Ru4NiAl5 in C2/m
functional: LDA (VWN)
computed band gap: 0.00 eV

CaAl2S4 (calcium thioaluminate) in I422, uniaxial strain ∥ [100]: +0.8%
functional: DFT-PBEsol
lowest optical phonon at the zone centre (negative if imaginary): 73.54 cm⁻¹
mean electronic relative permittivity: 5.258
long-wavelength refractive index (mean over directions): 2.293

Hf5Si2N3 in R-3m, with the lattice vectors of Hf5Al2N3
functional: DFT-PBEsol
density of states within about 0.2 eV of the Fermi level: 0.311 states/eV per atom

Mg2SnSiN4 in I-4, -1.5% biaxial strain in the (001) plane
functional: DFT-r2SCAN
computed band gap: 2.71 eV

Sr2RhCoN in P4/mmm
functional: DFT-PBEsol
remark: doubtful
density of states within about 0.2 eV of the Fermi level: 0.955 states/eV per atom

Ca2ScO3F in P4/nmm
functional: DFT (LDA)
remark: doubtful: it includes the strain energy of another functional's geometry
formation energy: -3.58 eV/atom

Pb2Se3 in C2/c
functional: DFT-PBEsol
formation energy: -0.35 eV/atom

Li3CeSb2 in P-3m1, +2.4% shear strain between [11-20] and [1-100]
functional: WC
largest spin moment on one atom: 0.803 μB
energy relative to the unstrained cell: 1.564 meV/atom
shear stress: 0.964 GPa

ordered Cd0.2Hg0.6Mg0.2Te in R3m, P = 6 GPa
functional: DFT-HSE06
volume: 31.2 Å³/atom

MoW5Ir4Ni2 in Cm, -2.4% biaxial strain in the (001) plane
functional: DFT-PBEsol
volume: 13.9 Å³/atom

LiZrPtGa in F-43m
functional: TASK
median energy of the optical transitions: 3.788 eV

Nb3GaN in Cmcm, +0.8% isotropic strain within the (001) plane
functional: DFT-HSE06
volume: 14.5 Å³/atom